First-principles data

When Au2Bi [Fd-3m] is calculated with PET-OMAD-S (machine-learned potential) (remark: without LO-TO splitting), the highest-frequency Γ mode without LO–TO splitting is 188 cm^-1.